compound, space group, system, theory, remark, result
single interstitial P atom in a-W2C, -, "relaxed from the largest voids, mean over sites", RPBE on r2SCAN geometries, "not checked against measurements; a learned potential made the glass; an estimate, as the glass settled further at some sites; the glass settled further at some sites", insertion energy relative to bulk P 0.20 eV
H transfer to the surface (SiH3CH3* → SiH2CH3* + H*) on the Si-terminated Mo3Si(110) slab with a preadsorbed F layer of 17.7 atoms nm⁻², -, 1.35 nm² cell, RPBE//rev-vdW-DF2, "the surface itself rearranges; the layer rearranges into a higher form than its reference, and a lower one may exist; the reactant is unbound in this method, so this means little", reaction barrier measured from the adsorbed reactant 3.15 eV
copper substituting for aluminum at the coincidence interface of Al3Sc(111) with two graphene layers, -, "one solute atom per 0.87 nm², matched at 3:16 surface cells, rotated by 30°, graphene strained by 1.8% and 1.8%", r2SCAN+rVV10, "the same calculation in r2SCAN missed its lab check; an idealized interface, with no sites tried inside the graphene", "effect of solute on work of separation, per solute atom, Rice-Wang (positive = cohesion-enhancing, negative = embrittling), Al3Sc-side fracture surface carrying the solute 0.03 eV; solute effect on work of separation, ΔW_sep per unit area, solute on the Al3Sc cleavage surface 0.01 J/m2"
Si DB backed by three Si atoms near the Si(001)/HfO2 interface, -, "0.6 Å into the Si from interface 1, the upper (001) face of Si against HfO2, total charge 0, reaction: Si• + HCl → Si-Cl + H", r2SCAN + harmonic transition-state theory, "one path at one site in one model; the bonds that change differ from those named; the released atom ends up bonded, not free; more than one step, with one saddle converged; only H's modes are counted; no tunnelling; not checked against measurements", KIE (kH/kD) of the reverse reaction at 125 °C 2.9; KIE (kH/kD) of the reverse reaction at 400 °C 1.9
P substituted at the Ir position in non-crystalline Ir45Ta55, -, mean over sites, DFT (r2SCAN), not checked against measurements; a learned potential made the glass; only 1 site gave a value; sites were chosen for an easy hop of the host's atom, solute–vacancy binding energy for an adjacent Ir vacancy (positive = attraction) 0.30 eV; vacancy exchange barrier with a neighboring Ir vacancy 0.11 eV
B substituting for Si at the coincidence interface of Si-terminated CoSi2(111) with Ti(0001), -, "one solute atom per 0.86 nm², matched at 7:12 surface cells, rotated by 10.9°, Ti strained by -2.2% and -2.2%", DFT (r2SCAN), "not checked against measurements; an idealized interface, with no sites tried inside the Ti; the partner has distorted; the fracture surfaces are metastable; may depend strongly on the coverage; the host has moments that may be an artifact; the interface was relaxed in a higher electronic state; the conductor would break within itself first", "EFS^seg, bulk CoSi2 substitutional site to CoSi2 fracture surface (negative if bound) -0.92 eV"
a-InGaZnO (In:Ga:Zn = 1:1:2), -, "H atom (neighbours Ga at 1.65 Å (which has 3 O), Zn at 1.96 Å (3 O); nearest O at 2.80 and 2.90 Å) at an O vacancy holding two H (charge +2; as one H on metal and a hydroxyl; the missing O was bonded to 1 Ga and 2 Zn; nearest metals Ga at 1.9 Å, Zn at 2.0 Å, Zn at 2.5 Å, Ga at 3.3 Å and Zn at 3.4 Å)", DFT (r2SCAN), "such values missed their lab check, which had only other elements; a learned potential made the glass", ²H quadrupole coupling constant C_Q 0.061 MHz; quadrupolar asymmetry parameter ηQ 0.15
iridium (Ir), Fm-3m, "cleavage along a (111) plane doped with Bi at Ir sites, 3.91 Bi per nm² or 1 per 4 primitive cells of the plane, neutral cell, cut between atomic planes 2.22 Å apart", RPBE on rescaled r2SCAN geometries, the same calculation in r2SCAN missed its lab check, segregation energy per Bi atom from the bulk to the relaxed fracture surface (negative for an embrittler) -3.41 eV; relative change in relaxed work of separation with respect to the pure crystal -50.3 %